Calculated properties

r2SCAN molecular dynamics gives one impact of a neutral 15 eV He atom on bare (100) face of W (0° off-normal, 0 K slab, initial line of flight 0.55 Å from W in the top layer and 1.49 Å from W at z = 1.5 Å, depth z positive into the slab from the outermost host atom) (remark: one trajectory, not a mean) a kinetic energy carried by the projectile 0.5 fs into the trajectory of 14.97 eV, a kinetic energy carried by the projectile 2.9 fs into the trajectory of 14.91 eV, a kinetic energy carried by the projectile 5.3 fs into the trajectory of 14.75 eV, a kinetic energy carried by the projectile 7.8 fs into the trajectory of 13.71 eV, a kinetic energy carried by the projectile 11 fs into the trajectory of 2.98 eV and a kinetic energy carried by the projectile 11.5 fs into the trajectory of 4.32 eV.
r2SCAN molecular dynamics predicts that one impact of a neutral 25 eV Ar atom on chlorinated monoclinic HfO2(-111), with 2.3 terminal Cl and 6.9 bridging Cl per nm² (incident along the normal, aimed at a point 0.1 Å from the highest Hf atom, on a line that passes 0.10 Å from Hf at the top and 1.27 Å from O 1.5 Å below the top, slab at 0 K, depths below the host's highest atom, negative above it) (remark: one trajectory, not a mean) has a kinetic energy carried by the projectile 36.7 fs into the trajectory of 0.82 eV, a kinetic energy carried by the projectile 48.8 fs into the trajectory of 8.26 eV, a kinetic energy carried by the projectile 58.9 fs into the trajectory of 8.96 eV, a kinetic energy carried by the projectile 68.7 fs into the trajectory of 9.16 eV, a kinetic energy carried by the projectile 88.2 fs into the trajectory of 9.24 eV and a kinetic energy carried by the projectile 98 fs into the trajectory of 9.24 eV.